{"compound": "zinc aluminum selenide (ZnAl2Se4)", "space_group": "I-4", "system": "-2% uniaxial strain along [001]", "method": "LDA", "direction-averaged hole mass m_h (harmonic mean) [m_e]": 0.398}
{"compound": "ordered Ba0.5Sr0.5TiO3", "space_group": "Amm2", "method": "PBE", "remark": "doubtful", "direction-averaged hole mass m_h (harmonic mean) [m_e]": 1.372}
{"compound": "yttrium bismuth aluminum oxide (YBiAl2O6)", "space_group": "I-42m", "method": "rVV10+U", "remark": "doubtful", "direction-averaged hole mass m_h (harmonic mean) [m_e]": 1.579}
{"compound": "LuYO3", "space_group": "P3m1", "method": "WC", "direction-averaged hole mass m_h (harmonic mean) [m_e]": 0.814}
{"compound": "Ge2N2O", "space_group": "Cmc21", "system": "-0.5% uniaxial strain along [001]", "method": "vdW-DF-C09", "direction-averaged hole mass m_h (harmonic mean) [m_e]": 1.540, "energy relative to the unstrained structure [meV atom⁻¹]": 0.206, "stress along the uniaxial loading direction (positive for tension) [GPa]": -1.024}
{"compound": "AuAsP2O7", "space_group": "C2", "method": "PBEsol", "direction-averaged hole mass m_h (harmonic mean) [m_e]": 1.977}
{"compound": "O2Si", "space_group": "C2/c", "system": "-0.8% uniaxial strain along [001]", "method": "PBEsol", "remark": "doubtful", "direction-averaged hole mass m_h (harmonic mean) [m_e]": 2.895}
{"compound": "ordered Hf0.5Zr0.5O2", "space_group": "Pc", "system": "+0.5% biaxial strain in the (001) plane", "method": "PBEsol", "direction-averaged hole mass m_h (harmonic mean) [m_e]": 1.764, "energy relative to the unstrained structure [meV atom⁻¹]": 0.626, "mean in-plane stress σ_∥ (positive = tensile) [GPa]": 2.150}
{"compound": "6H-BaO3Ti", "system": "-1% uniaxial strain along [0001]", "method": "PBE", "direction-averaged hole mass m_h (harmonic mean) [m_e]": 2.252, "energy relative to the unstrained structure [meV atom⁻¹]": 1.072, "stress along the uniaxial loading direction (positive for tension) [GPa]": -2.598}
{"compound": "yttrium niobium oxide (YNbO4)", "space_group": "P21", "system": "-3% biaxial strain in the (001) plane, other dimensions held", "method": "PBEsol", "direction-averaged hole mass m_h (harmonic mean) [m_e]": 2.303, "energy relative to the unstrained structure [meV atom⁻¹]": 30.90, "mean in-plane stress σ_∥ (positive = tensile) [GPa]": -14.34}
{"compound": "half-Heusler TaFeSb", "space_group": "F-43m", "method": "LDA", "direction-averaged hole mass m_h (harmonic mean) [m_e]": 0.924}
{"compound": "copper indium scandium oxide (Cu2InScO4)", "space_group": "P2/m", "method": "PBE", "remark": "doubtful", "direction-averaged hole mass m_h (harmonic mean) [m_e]": 4.402}
{"compound": "cubic perovskite O3PbTi", "system": "at 4 GPa", "method": "r2SCAN", "direction-averaged hole mass m_h (harmonic mean) [m_e]": 0.441}
{"compound": "potassium sodium aluminum fluoride (K2NaAlF6)", "space_group": "Fm-3m", "method": "r2SCAN", "remark": "doubtful", "direction-averaged hole mass m_h (harmonic mean) [m_e]": 3.603}
{"compound": "GeSi2N4", "space_group": "Pm", "system": "+2% biaxial strain in the (001) plane, other dimensions held", "method": "GFN1-xTB (tight binding)", "direction-averaged hole mass m_h (harmonic mean) [m_e]": 2.012, "energy relative to the unstrained structure [meV atom⁻¹]": 11.39, "mean in-plane stress σ_∥ (positive = tensile) [GPa]": 7.433}
{"compound": "B6P", "space_group": "R-3m", "method": "GLLB-SC", "direction-averaged hole mass m_h (harmonic mean) [m_e]": 0.609}
{"compound": "calcium thallium gallium nitride (CaTlGaN2)", "space_group": "Cm", "method": "PBE", "direction-averaged hole mass m_h (harmonic mean) [m_e]": 0.421}
{"compound": "ordered ZnS0.5Se0.5", "space_group": "Cm", "method": "r2SCAN", "direction-averaged hole mass m_h (harmonic mean) [m_e]": 0.339}
{"compound": "Sc4InN5", "space_group": "Immm", "method": "LDA", "direction-averaged hole mass m_h (harmonic mean) [m_e]": 0.460}
{"compound": "potassium bismuth oxide (KBiO2)", "space_group": "P4mm", "method": "vdW-DF-cx", "remark": "doubtful", "direction-averaged hole mass m_h (harmonic mean) [m_e]": 1.408}
{"compound": "GeHfO4", "space_group": "P-421m", "method": "r2SCAN", "direction-averaged hole mass m_h (harmonic mean) [m_e]": 1.882}
{"compound": "ordered Cu3Ta0.5Nb0.5S4", "space_group": "P-42m", "method": "PBEsol", "direction-averaged hole mass m_h (harmonic mean) [m_e]": 0.757}
{"compound": "scandium gallium oxide (Sc3GaO6)", "space_group": "R3", "system": "at 12 GPa", "method": "PBE", "remark": "doubtful", "direction-averaged hole mass m_h (harmonic mean) [m_e]": 1.374}
{"compound": "ordered Na0.5Li0.5AlO2", "space_group": "C2/m", "method": "revPBE", "remark": "doubtful", "direction-averaged hole mass m_h (harmonic mean) [m_e]": 2.495}
{"compound": "PbCd4SeTe4", "space_group": "R3m", "method": "LDA", "direction-averaged hole mass m_h (harmonic mean) [m_e]": 0.312}
{"compound": "ordered Sn0.5Si0.5O2", "space_group": "C2", "system": "+2.4% biaxial strain in the (010) plane, other dimensions held", "method": "PBEsol", "direction-averaged hole mass m_h (harmonic mean) [m_e]": 1.783}
{"compound": "SnSi5C6", "space_group": "P3m1", "method": "PBE", "direction-averaged hole mass m_h (harmonic mean) [m_e]": 0.612}
{"compound": "BP", "space_group": "P-6m2", "system": "+2% biaxial strain in the (0001) plane, other dimensions held", "method": "LDA (VWN)", "remark": "doubtful", "direction-averaged hole mass m_h (harmonic mean) [m_e]": 0.329}
{"compound": "ordered Mg0.5Cd0.5S", "space_group": "R-3m", "system": "-2.4% uniaxial strain along [11-20], other dimensions held", "method": "PBE+D4", "direction-averaged hole mass m_h (harmonic mean) [m_e]": 0.705, "energy relative to the unstrained structure [meV atom⁻¹]": 4.881, "stress along the uniaxial loading direction (positive for tension) [GPa]": -3.626}
{"compound": "ordered Ba0.5Sr0.5ZrO3", "space_group": "P4/mmm", "system": "+2.4% uniaxial strain along [001], other dimensions held", "method": "PBEsol", "remark": "doubtful", "direction-averaged hole mass m_h (harmonic mean) [m_e]": 1.268}
{"compound": "ferroelectric orthorhombic HfO2", "system": "-1.2% biaxial strain in the (001) plane", "method": "PBEsol", "direction-averaged hole mass m_h (harmonic mean) [m_e]": 2.117, "mean in-plane stress σ_∥ (positive = tensile) [GPa]": -6.197}
{"compound": "AlNbO4", "space_group": "P-4m2", "method": "PBE", "remark": "doubtful", "direction-averaged hole mass m_h (harmonic mean) [m_e]": 1.043}